tetragonal Sc2CoAg (space group #123) / r2SCAN (remark: doubtful) / magnetic moment per atom: 0.17 μ_B/atom